DFT results

- LiZrCoSi (F-43m, no. 216): HSE06 elastic constant C44 105.2 GPa, Poisson's ratio (Hill average) 0.242, longitudinal speed of sound in a polycrystal 6.956 km/s, transverse speed of sound in a polycrystal 4.060 km/s, elastic Debye temperature 571.7 K
- LaGaWO6 (P312): PET-OMat-S (machine-learned potential) elastic constant C44 50.64 GPa, Poisson's ratio (Hill average) 0.327, longitudinal speed of sound in a polycrystal 5.550 km/s, transverse speed of sound in a polycrystal 2.813 km/s, elastic Debye temperature 392.2 K
- ordered Hf₀.₅Zr₀.₅IrCoCd (P-4m2, no. 115): MACE-MPA-0 (machine-learned potential) elastic constant C44 90.05 GPa, Poisson's ratio (Hill average) 0.366, longitudinal speed of sound in a polycrystal 4.229 km/s, transverse speed of sound in a polycrystal 1.945 km/s, elastic Debye temperature 256.9 K
- CdSc₂Ni (P4/mmm, no. 123): MACE-MPA-0 (machine-learned potential) elastic constant C44 46.30 GPa, Poisson's ratio (Hill average) 0.289, longitudinal speed of sound in a polycrystal 4.710 km/s, transverse speed of sound in a polycrystal 2.567 km/s, elastic Debye temperature 319.2 K
- PdPt₂Si₄ (R-3m, no. 166): MACE-MPA-0 (machine-learned potential) elastic constant C44 48.39 GPa, Poisson's ratio (Hill average) 0.387, longitudinal speed of sound in a polycrystal 4.727 km/s, transverse speed of sound in a polycrystal 2.030 km/s, elastic Debye temperature 270.8 K
- CuZnO₂ (I4₁/amd, no. 141): SevenNet-l3i5 (machine-learned potential) elastic constant C44 65.61 GPa, Poisson's ratio (Hill average) 0.393, longitudinal speed of sound in a polycrystal 5.747 km/s, transverse speed of sound in a polycrystal 2.412 km/s, elastic Debye temperature 379.1 K
- Ta₂GaC (R-3m, no. 166): SevenNet-0 (machine-learned potential) elastic constant C44 54.26 GPa, Poisson's ratio (Hill average) 0.364, longitudinal speed of sound in a polycrystal 4.387 km/s, transverse speed of sound in a polycrystal 2.030 km/s, elastic Debye temperature 278.9 K
- YTaGe (P4/nmm, no. 129): HSE06 elastic constant C44 70.90 GPa, Poisson's ratio (Hill average) 0.294
- Nb₆IrCo (I4/mmm, no. 139): PET-OMat-S (machine-learned potential) elastic constant C44 51.75 GPa, Poisson's ratio (Hill average) 0.375, longitudinal speed of sound in a polycrystal 5.095 km/s, transverse speed of sound in a polycrystal 2.277 km/s, elastic Debye temperature 297.4 K
- Mo4AlGeC2 (P-6m2): PET-OMat-S (machine-learned potential) elastic constant C44 109.1 GPa, Poisson's ratio (Hill average) 0.315, longitudinal speed of sound in a polycrystal 6.210 km/s, transverse speed of sound in a polycrystal 3.227 km/s, elastic Debye temperature 452.7 K
- ZrAgGe (P4/nmm, no. 129): MACE-MPA-0 (machine-learned potential) elastic constant C44 48.41 GPa, Poisson's ratio (Hill average) 0.299, longitudinal speed of sound in a polycrystal 4.963 km/s, transverse speed of sound in a polycrystal 2.659 km/s, elastic Debye temperature 333.4 K
- Mg3La3Pt2Ag (P-62m): PET-OMat-S (machine-learned potential) elastic constant C44 27.47 GPa, Poisson's ratio (Hill average) 0.341, longitudinal speed of sound in a polycrystal 3.406 km/s, transverse speed of sound in a polycrystal 1.675 km/s, elastic Debye temperature 192.8 K